Calculated properties

bare Co(0001) substrate, ordered monolayer of the thiol C12H26S (R-SH → RS* + ½ H2, R = dodecyl); BEEF-vdW on rev-vdW-DF2 geometries (remark: not checked against measurements; a small difference, which magnifies errors); ΔE_rxn per additional molecule for a coverage change from 3.81 to 4.76 nm⁻² (exothermic if negative): -1.7 eV; ΔE_rxn per additional molecule for a coverage change from 4.76 to 5.44 nm⁻² (exothermic if negative): -2.4 eV
bare Ni(111) substrate, ordered monolayer of the phosphonic acid C2H7O3P (R-PO(OH)2 → RPO3H* + ½ H2, R = ethyl); BEEF-vdW on rev-vdW-DF2 geometries (remark: not checked against measurements; a small difference, which magnifies errors); ΔE_rxn per additional molecule for a coverage change from 3.21 to 3.85 nm⁻² (exothermic if negative): -0.6 eV; ΔE_rxn per additional molecule for a coverage change from 3.85 to 4.81 nm⁻² (exothermic if negative): -1.3 eV